Calculated properties

Compound & Symmetry & Case & Method & ΔH_f [eV atom⁻¹] & experimental value \\
\hline
cubic RuBe3 & Pm-3m & - & r²SCAN & -0.29 & - \\
monoclinic GaTi2SiN5 & C2/c & - & r²SCAN & -1.27 & - \\
rhombohedral La4Cu3FeO12 & R-3 & - & r²SCAN+U & -2.42 & - \\
rhombohedral Fe7Al & R-3m & - & r²SCAN & -0.08 & - \\
trigonal elemental selenium & P-3m1 & nonmagnetic calculation & r²SCAN+rVV10 & 0.19 & Se (amorphous): formation enthalpy = 1.2 kcal/mol (298 K, glassy) \\
BaGa4C5 & P21/m & - & r²SCAN+rVV10 & -0.19 & - \\
rhombohedral Ni5S8 & R-3m & - & r²SCAN+rVV10 & -0.32 & - \\
orthorhombic SrMg3In & Pmma & - & r²SCAN & -0.25 & - \\
CoTa2O7 & P-1 & - & r²SCAN+U+rVV10 & -2.45 & - \\
Fe2O3 & P-6m2 & - & r²SCAN+U & -1.51 & Fe2O3 (R-3c): formation enthalpy = -825.5 kJ/mol, or -1.711 eV/atom (298 K) \\
Mn3PdF8 & Cmmm & - & r²SCAN+U & -2.57 & - \\
tetragonal Li3CaCuTe3 & I-4m2 & - & r²SCAN+rVV10 & -1.11 & - \\
hexagonal CoWN2 & P6_3/mmc & - & r²SCAN & -0.35 & - \\
triclinic Cu3NiO5 & P-1 & - & r²SCAN+U & -0.83 & - \\
Li2AgSnGe & Imma & no spin & r²SCAN & -0.27 & - \\
triclinic AuCrF7 & P-1 & - & r²SCAN+U+rVV10 & -1.92 & - \\
orthorhombic HfGeF8 & Pmma & - & r²SCAN+rVV10 & -3.31 & - \\
monoclinic LaO2 & C2/m & - & r²SCAN & -3.05 & - \\
SrAs2O6 & P-31m & - & r²SCAN+rVV10 & -2.00 & - \\
tetragonal NaFeI4 & I-4 & - & r²SCAN+U+rVV10 & -0.60 & - \\
hexagonal TaRh3Si & P6_3/mmc & - & r²SCAN & -0.49 & - \\
monoclinic MnRhO2(SeO3) & P2_1/c & - & r²SCAN+U+rVV10 & -1.27 & - \\
orthorhombic MgZnBeS3 & Pca2_1 & - & r²SCAN+rVV10 & -1.26 & - \\
tetragonal Sr2CoTeSe5 & I-4m2 & - & r²SCAN & -1.00 & - \\
Mg6Ni4Mn5O20 & C2 & - & r²SCAN+U & -2.16 & - \\
trigonal Fe6Pd & P-3m1 & - & r²SCAN & 0.09 & - \\
monoclinic CuHfTaTe5 & P2_1/m & - & r²SCAN+rVV10 & -0.55 & - \\
hexagonal LiCuS & P6_3/mmc & - & r²SCAN & -0.80 & - \\
orthorhombic niobium dinitride & Cmce & - & r²SCAN & -0.56 & - \\
monoclinic NiMo6Te6 & C2/m & - & r²SCAN+rVV10 & -0.21 & - \\
Mn5FeGe2 & P-4m2 & - & r²SCAN & -0.12 & - \\
D019 TiCo3 & P6_3/mmc & - & r²SCAN & -0.11 & - \\